Computed values

Within anisotropic Eliashberg theory in r2SCAN, Hf5Sc (P-62m, no. 189) is found to have a superconducting temperature by anisotropic Eliashberg theory in r2SCAN of 0.0 K.
Within anisotropic Eliashberg theory in r2SCAN, LuNd3 (Pm-3m, no. 221) is found to have a superconducting temperature by anisotropic Eliashberg theory in r2SCAN of 4.0 K.
Within anisotropic Eliashberg theory in r2SCAN, Zr3AlO (Cmcm) is found to have a superconducting temperature by anisotropic Eliashberg theory in r2SCAN of 0.5 K.
Within anisotropic Eliashberg theory in r2SCAN, In2AuDy (I4/mmm, no. 139) is found to have a superconducting temperature by anisotropic Eliashberg theory in r2SCAN of 0.1 K.
Within anisotropic Eliashberg theory in r2SCAN, Heusler InCu2Ho is found to have a superconducting temperature by anisotropic Eliashberg theory in r2SCAN of 0.0 K.
Within anisotropic Eliashberg theory in r2SCAN, Sc4Ga3Ge (Imm2) is found to have a superconducting temperature by anisotropic Eliashberg theory in r2SCAN of 0.7 K.
Within anisotropic Eliashberg theory in r2SCAN, Sn2Pb6Ba (P4/mmm, no. 123) is found to have a superconducting temperature by anisotropic Eliashberg theory in r2SCAN of 3.1 K.
Within anisotropic Eliashberg theory in r2SCAN, Sc3BiTe2 (Immm, no. 71) is found to have a superconducting temperature by anisotropic Eliashberg theory in r2SCAN of 0.7 K.
Within anisotropic Eliashberg theory in r2SCAN, ZnRh4Si2 (P4/mmm, no. 123) is found to have a superconducting temperature by anisotropic Eliashberg theory in r2SCAN of 0.0 K.
Within anisotropic Eliashberg theory in r2SCAN, NbTiB2 (Amm2, no. 38) is found to have a superconducting temperature by anisotropic Eliashberg theory in r2SCAN of 0.1 K.
Within anisotropic Eliashberg theory in r2SCAN, ordered Mg0.5Zn0.5Ga (P4/mmm, no. 123) is found to have a superconducting temperature by anisotropic Eliashberg theory in r2SCAN of 3.4 K.
Sc6O5 (C2/m, no. 12) was studied in anisotropic Eliashberg theory in r2SCAN, where its superconducting temperature by anisotropic Eliashberg theory in r2SCAN equals 9.2 K.
TaTi4N4 (I4/m, no. 87) was studied in anisotropic Eliashberg theory in r2SCAN, where its superconducting temperature by anisotropic Eliashberg theory in r2SCAN equals 2.8 K.
Within anisotropic Eliashberg theory in r2SCAN, Zn2Ca (Imma, no. 74) is found to have a superconducting temperature by anisotropic Eliashberg theory in r2SCAN of 0.1 K.
TbOsB2 (Pnma) was studied in anisotropic Eliashberg theory in r2SCAN, where its superconducting temperature by anisotropic Eliashberg theory in r2SCAN equals 3.8 K.
GaHf4C3 (P63/mmc, no. 194) was studied in anisotropic Eliashberg theory in r2SCAN, where its superconducting temperature by anisotropic Eliashberg theory in r2SCAN equals 0.4 K.
Within anisotropic Eliashberg theory in r2SCAN, Zn5Sr (P6/mmm, no. 191) is found to have a superconducting temperature by anisotropic Eliashberg theory in r2SCAN of 0.8 K.
Within anisotropic Eliashberg theory in r2SCAN, Ir4CaSi3 (P4/mmm, no. 123) is found to have a superconducting temperature by anisotropic Eliashberg theory in r2SCAN of 0.0 K.
Within anisotropic Eliashberg theory in r2SCAN, Ti2HfN3 (Immm, no. 71) is found to have a superconducting temperature by anisotropic Eliashberg theory in r2SCAN of 11.4 K.
Within anisotropic Eliashberg theory in r2SCAN, B2 PdCa is found to have a superconducting temperature by anisotropic Eliashberg theory in r2SCAN of 0.0 K.
Within anisotropic Eliashberg theory in r2SCAN, Ga3Zn2Nd2 (Cmcm, no. 63) is found to have a superconducting temperature by anisotropic Eliashberg theory in r2SCAN of 0.1 K.
Within anisotropic Eliashberg theory in r2SCAN, HgSb2 (P-3m1, no. 164) is found to have a superconducting temperature by anisotropic Eliashberg theory in r2SCAN of 2.4 K.
Within anisotropic Eliashberg theory in r2SCAN, La2Te (I4/mmm, no. 139) is found to have a superconducting temperature by anisotropic Eliashberg theory in r2SCAN of 4.4 K.
Within anisotropic Eliashberg theory in r2SCAN, Zr5N6 (C2/m) is found to have a superconducting temperature by anisotropic Eliashberg theory in r2SCAN of 12.5 K.
Ti4HfN4 (C2/m, no. 12) was studied in anisotropic Eliashberg theory in r2SCAN, where its superconducting temperature by anisotropic Eliashberg theory in r2SCAN equals 10.7 K.
Hf2Si (I4/mcm, no. 140) was studied in anisotropic Eliashberg theory in r2SCAN, where its superconducting temperature by anisotropic Eliashberg theory in r2SCAN equals 0.0 K.
Within anisotropic Eliashberg theory in r2SCAN, In3GeO6 (R-3, no. 148) is found to have a superconducting temperature by anisotropic Eliashberg theory in r2SCAN of 0.0 K.
Bi2CoLa4 (I4/mmm, no. 139) was studied in anisotropic Eliashberg theory in r2SCAN, where its superconducting temperature by anisotropic Eliashberg theory in r2SCAN equals 2.3 K.
Within anisotropic Eliashberg theory in r2SCAN, AlPtLu (P-62m, no. 189) is found to have a superconducting temperature by anisotropic Eliashberg theory in r2SCAN of 0.3 K.
Within anisotropic Eliashberg theory in r2SCAN, ordered Hf0.5Zr2.5Zn2 (P4mm, no. 99) is found to have a superconducting temperature by anisotropic Eliashberg theory in r2SCAN of 0.1 K.
GaPd2Dy2 (Immm, no. 71) was studied in anisotropic Eliashberg theory in r2SCAN, where its superconducting temperature by anisotropic Eliashberg theory in r2SCAN equals 1.0 K.
Within anisotropic Eliashberg theory in r2SCAN, La2SbO (P4/nmm, no. 129) is found to have a superconducting temperature by anisotropic Eliashberg theory in r2SCAN of 0.6 K.